Calculated properties

a single cobalt atom on the (110) face of vanadium was studied in r2SCAN+rVV10 (remark: this method missed its lab check on barriers; functionals disagree on its spin; the slab's magnetism may be an artefact), where its adatom migration barrier for hopping in the most favourable direction equals 0.224 eV.
Within rev-vdW-DF2, a single Ga adatom on bare cubic TaN(100), distorted (remark: the same calculation in r2SCAN+rVV10 missed its lab check on barriers; a soft, vacancy-free slab, unlike the real crystal) is found to have an adatom migration barrier for hopping in the most favourable direction of 0.323 eV and an E<sub>d</sub> (hopping, second easiest direction) of 0.396 eV.
a single indium atom on the (110) face of aluminum was studied in PBEsol (remark: the same calculation in r2SCAN+rVV10 missed its lab check on barriers), where its adatom migration barrier for hopping in the most favourable direction equals 0.406 eV, its E<sub>d</sub> (hopping, second easiest direction) equals 0.716 eV and its adatom–substrate atom exchange barrier equals 0.553 eV.
an isolated Co adatom on Ti(0001) under 3% biaxial compressive strain was studied in RPBE (remark: not checked against measurements; probably depends on the cell's size; functionals disagree on its spin; the clean slab's structure differs between functionals), where its adatom migration barrier for hopping in the most favourable direction equals 0.214 eV.
a single cobalt atom on the (100) face of gold was studied in r2SCAN+rVV10 (remark: this method missed its lab check on barriers), where its adatom migration barrier for hopping in the most favourable direction equals 0.974 eV and its adatom–substrate atom exchange barrier equals 0.254 eV.
Within RPBE, a single W adatom on two layers of pseudomorphic Ti on Ta(110) (remark: not checked against measurements; the added element's arrangement is assumed) is found to have an adatom migration barrier for hopping in the most favourable direction of 0.271 eV and an adatom–substrate atom exchange barrier of 0.920 eV.
a single Mn adatom on clean GaAs(110) was studied in PBEsol (remark: the same calculation in r2SCAN+rVV10 missed its lab check on barriers), where its adatom migration barrier for hopping in the most favourable direction equals 0.358 eV and its E<sub>d</sub> (hopping, second easiest direction) equals 1.187 eV.
a single Co adatom on Ru(10-10) was studied in PBEsol (remark: the same calculation in r2SCAN+rVV10 missed its lab check on barriers), where its adatom migration barrier for hopping in the most favourable direction equals 0.412 eV and its E<sub>d</sub> (hopping, second easiest direction) equals 1.052 eV.